DFT results

crystal & system & theory & remark & result \\
\hline
gaseous CuI2 & name: copper diiodide & B2GP-PLYP-D3(BJ)//ωB97X-D3(BJ) & not checked against measurements; the double hybrid and the other functionals disagree; an electronic state is unsure; probably a little low, as the bonds to iodine come out too short & anion vertical detachment energy 5.17 eV \\
gaseous MoO(Me-amd)2 & name: bis(N,N'-dimethylacetamidinato)oxomolybdenum & r2SCAN-D4//ωB97X-D3(BJ) & not checked against measurements; the ion is at best metastable & anion vertical detachment energy 0.42 eV \\
gaseous SiF4(PMe3) & name: tetrafluoro(trimethylphosphine)silicon & PBE0-D3(BJ)//ωB97X-D3(BJ) & not checked against measurements; the ion is at best metastable & anion vertical detachment energy (the anion is in loosely held pieces) 2.67 eV \\
gaseous Ir(EtCp)(CO) & name: carbonyl(ethylcyclopentadienyl)iridium & ωB97M-V//ωB97X-D3(BJ) & not checked against measurements & anion vertical detachment energy 1.75 eV \\
gaseous LaBr & name: lanthanum monobromide & PBE0-D3(BJ)//ωB97X-D3(BJ) & not checked against measurements & anion vertical detachment energy 1.02 eV \\
gaseous IrMeF3 & name: trifluoro(methyl)iridium & ωB97M-V//ωB97X-D3(BJ) & not checked against measurements & anion vertical detachment energy 4.19 eV \\
gaseous LaCp & name: (cyclopentadienyl)lanthanum & r2SCAN-D4//ωB97X-D3(BJ) & not checked against measurements & anion vertical detachment energy 0.60 eV \\
gaseous B(vinyl)2 & name: divinylboron & B2GP-PLYP-D3(BJ)//ωB97X-D3(BJ) & not checked against measurements & anion vertical detachment energy 0.78 eV \\